formula & symmetry & theory & volume-normalized absorption cross section of a small nanosphere in water (400–700 nm) [μm²/μm³] & volume-normalized absorption cross section of a small nanosphere in water (700–1350 nm) [μm²/μm³] \\
\hline
yttrium iridium silicide Y$_2$Ir$_2$Si & C2/c & DFT-r2SCAN & 15 & 5.9 \\
SrRhPF & P4/nmm & DFT-r2SCAN & 15 & 12 \\
HfTa5Nb4 & P4/mmm & DFT-r2SCAN & 17 & 3.7 \\
Nb2VFe & P4/mmm & DFT-r2SCAN & 11 & 4.0 \\
La$_6$Pt$_2$Se$_3$S & C2/m & r2SCAN+rVV10 & 13 & 16 \\
Mg2RhBi5 & Cmcm & r2SCAN+rVV10 & 13 & 4.0 \\
Sc-Mn-Sn compound Sc$_6$MnSn$_2$ & P-62m & DFT-r2SCAN & 18 & 6.5 \\
Ag-Bi compound AgBi & P6$_3$/mmc & r2SCAN+rVV10 & 19 & 2.3 \\
Fe-Pt compound Fe$_5$Pt$_4$ & I4/mmm & DFT-r2SCAN & 12 & 4.6 \\
W-Ni-Pt compound WNi$_4$Pt & F-43m & DFT-r2SCAN & 11 & 2.8 \\
Zr$_3$Rh$_2$PdIn$_2$Al & Amm2 & DFT-r2SCAN & 13 & 4.0 \\
ZrAg2 & P6/mmm & DFT-r2SCAN & 16 & 5.0 \\
YPdGa & P-62m & DFT-r2SCAN & 17 & 6.7 \\
yttrium aluminum sulfide Y$_6$AlS$_5$ & C2/m & DFT-r2SCAN & 29 & 12 \\
neodymium chromium silicide NdCr$_2$Si$_2$ & I4/mmm & DFT-r2SCAN & 12 & 5.4 \\
Mg3Pd2Ga3 & Cmcm & DFT-r2SCAN & 20 & 2.6 \\